Computed values

## Bi3SbTe6, neutral point defect Va_Te (site 5 of 6) in a sheet, 20-atom cell
DFT-PBEsol results
remark: doubtful
electron affinity χ: 4.32 eV